Simulation summary

[r²SCAN+rVV10] orthorhombic KAlO₂, -0.8% biaxial strain in the (001) plane: strain energy per atom = 0.605 meV atom⁻¹, average in-plane stress (tensile positive) = -0.867 GPa
[r2SCAN] tetragonal Ba₂PtO₂F₂ (I4/mmm, tetragonal), -2.4% biaxial strain in the (110) plane (remark: doubtful): strain energy per atom = 10.28 meV atom⁻¹
[r²SCAN+rVV10] triclinic Ag₂Mo₂O₇, -2% biaxial strain in the (100) plane: strain energy per atom = 3.036 meV atom⁻¹, average in-plane stress (tensile positive) = -1.793 GPa
[PBEsol] DyAgCu4 (F-43m), -1% biaxial strain in the (111) plane (remark: doubtful: the reference from which the result counts may be unsound): strain energy per atom = -18.72 meV atom⁻¹
[MACE-MPA-0 (machine-learned potential)] CeIr3B (Pm-3m), -2.4% biaxial strain in the (001) plane: strain energy per atom = 21.45 meV atom⁻¹, average in-plane stress (tensile positive) = -9.727 GPa
[PBEsol] rhombohedral Ga₃AlAs₃Sb (R3m, rhombohedral), -1.2% biaxial strain in the (0001) plane: strain energy per atom = 3.407 meV atom⁻¹, average in-plane stress (tensile positive) = -1.814 GPa
[PET-OMAD-S+D3(BJ) (machine-learned potential)] monoclinic Sr₃Ga₂As₄ (C2/c, monoclinic), +0.8% biaxial strain in the (100) plane: strain energy per atom = 1.012 meV atom⁻¹, average in-plane stress (tensile positive) = 0.792 GPa
[MACE-MPA-0+D3(BJ) (machine-learned potential)] Mg7MnO8 (P4/mmm), +1% uniaxial strain along [110]: strain energy per atom = 0.781 meV atom⁻¹, uniaxial stress σ (positive in tension) = 2.566 GPa
[r²SCAN+D3(BJ)] monoclinic In₂Ga₄Te₅Se (Cm, monoclinic), +1.5% biaxial strain in the (010) plane: strain energy per atom = 1.814 meV atom⁻¹, average in-plane stress (tensile positive) = 0.681 GPa
[PBEsol] CrPt4Ni3 (I4/mmm), -3.6% uniaxial strain along [001]: strain energy per atom = 10.51 meV atom⁻¹, uniaxial stress σ (positive in tension) = -6.686 GPa
[PET-OMat-S (machine-learned potential)] tetragonal Nb₅Ag₂ (I4/mmm, tetragonal), -2.4% biaxial strain in the (110) plane: strain energy per atom = 12.44 meV atom⁻¹, average in-plane stress (tensile positive) = -4.947 GPa
[MACE-MPA-0 (machine-learned potential)] monoclinic Ga₂ScAl₃N₄P₂ (Cm, monoclinic), +2% biaxial strain in the (001) plane: strain energy per atom = 5.756 meV atom⁻¹, average in-plane stress (tensile positive) = 2.965 GPa
[r2SCAN] trigonal Ti₃Re₈Al (P3m1, trigonal), -1.5% biaxial strain in the (0001) plane: strain energy per atom = 9.929 meV atom⁻¹, average in-plane stress (tensile positive) = -6.660 GPa
[rev-vdW-DF2] hexagonal ordered GaTe₀.₅Se₀.₅ (P6₃mc, hexagonal), +0.8% biaxial strain in the (0001) plane: strain energy per atom = 0.824 meV atom⁻¹, average in-plane stress (tensile positive) = 0.685 GPa
[r2SCAN] rhombohedral CrRuIrGa (R3m, rhombohedral), -2% uniaxial strain along [1-100]: strain energy per atom = 6.609 meV atom⁻¹, uniaxial stress σ (positive in tension) = -7.979 GPa
[HSE12] orthorhombic Pb₄Sn₃S₇ (Imm2, orthorhombic), -4.5% uniaxial strain along [100], other dimensions held: strain energy per atom = 16.27 meV atom⁻¹, uniaxial stress σ (positive in tension) = -4.439 GPa
[PBEsol] rhombohedral Mg₃SnSe₂Te₂ (R3m, rhombohedral), -1.2% biaxial strain in the (11-20) plane: strain energy per atom = 2.319 meV atom⁻¹, average in-plane stress (tensile positive) = -1.267 GPa
[GFN1-xTB (tight binding)] In2Ga3As5 (Imm2), +1% biaxial strain in the (001) plane: strain energy per atom = 1.136 meV atom⁻¹, average in-plane stress (tensile positive) = 0.734 GPa
[PET-OMAD-S+D3(BJ) (machine-learned potential)] trigonal MgHg₅SeTe₅ (P3m1, trigonal), -0.75% uniaxial strain along [1-100]: strain energy per atom = 0.156 meV atom⁻¹, uniaxial stress σ (positive in tension) = -0.211 GPa
[PET-MAD-S 1.6 (machine-learned potential)] orthorhombic Bi2Se3 (Pnma), +1.5% shear strain between [010] and [001]: strain energy per atom = 0.389 meV atom⁻¹, tangential stress = 0.268 GPa
[rev-vdW-DF2] 1T-HfSe₂, -1.5% uniaxial strain along [0001]: strain energy per atom = 0.820 meV atom⁻¹, uniaxial stress σ (positive in tension) = -0.662 GPa
[r2SCAN] tetragonal WAu₄ (I4/m, tetragonal), +1% uniaxial strain along [100]: strain energy per atom = 0.303 meV atom⁻¹, uniaxial stress σ (positive in tension) = 0.628 GPa
[SevenNet-0 (machine-learned potential)] orthorhombic MoP₂ (Cmc2₁, orthorhombic), +1.6% biaxial strain in the (001) plane: strain energy per atom = 3.969 meV atom⁻¹, average in-plane stress (tensile positive) = 2.764 GPa
[r2SCAN] trigonal Hg₅ZnSe₅Te (P3, trigonal), +1% biaxial strain in the (0001) plane: strain energy per atom = 1.443 meV atom⁻¹, average in-plane stress (tensile positive) = 0.819 GPa
[MEAM (force field)] tetragonal Ni₂Al₃ (I4/mmm, tetragonal), +2.4% uniaxial strain along [100]: strain energy per atom = 0.479 meV atom⁻¹, uniaxial stress σ (positive in tension) = 0.669 GPa
[PBEsol] monoclinic Au₂InBi₂ (P2₁/m, monoclinic), +1.6% biaxial strain in the (100) plane, other dimensions held: strain energy per atom = 6.510 meV atom⁻¹, average in-plane stress (tensile positive) = 2.476 GPa
[r²SCAN+D3(BJ)] orthorhombic CH₄N₂Se (Pmc2₁, orthorhombic), +5.4% shear strain between [100] and [001]: strain energy per atom = 0.123 meV atom⁻¹, tangential stress = 0.058 GPa
[PET-MAD-S 1.6 (machine-learned potential)] orthorhombic Ga₇N₃As₃Sb (Imm2, orthorhombic), +1% uniaxial strain along [100]: strain energy per atom = 0.592 meV atom⁻¹, uniaxial stress σ (positive in tension) = 1.129 GPa
[PBEsol] triclinic Pd₂TeSeS₂ (P1, triclinic), -0.5% biaxial strain in the (001) plane: strain energy per atom = 0.507 meV atom⁻¹, average in-plane stress (tensile positive) = -0.741 GPa
[EAM (force field)] orthorhombic TiTaCu₅Pt (Pmm2, orthorhombic), -1.2% biaxial strain in the (001) plane: strain energy per atom = 2.203 meV atom⁻¹, average in-plane stress (tensile positive) = -2.209 GPa
[rev-vdW-DF2] HP1-SiS₂, +3.6% shear strain between [010] and [100]: strain energy per atom = 1.082 meV atom⁻¹, tangential stress = 0.426 GPa
[SevenNet-0 (machine-learned potential)] trigonal Pb₆SSe₄Te (P3m1, trigonal), +2.4% biaxial strain in the (0001) plane: strain energy per atom = 5.023 meV atom⁻¹, average in-plane stress (tensile positive) = 1.141 GPa